| Formula | Space group | Case | Method | Average nearest-neighbor outward relaxation at the defect site [Å] | Maximum displacement of a host atom from its unrelaxed position [Å] |
|---|---|---|---|---|---|
| IrRu2Sc3 | P4/mmm | Ir_{Sc}× defect (next to 8 Ru), 24-atom supercell | r2SCAN | -0.049 | 0.051 |